Simulation summary

Y8FeGa2 (space group C2/m) | r²SCAN | ΔEf: -0.2 eV/atom
RbNbF6 (rubidium hexafluoroniobate(V)) (space group R-3) | r²SCAN | ΔEf: -3.4 eV/atom
TlCeMgCl6 (space group P-31c) | r²SCAN+U | ΔEf: -2.2 eV/atom
CsRb2AuO2 (space group Pnma) | r²SCAN+rVV10 | ΔEf: -1.2 eV/atom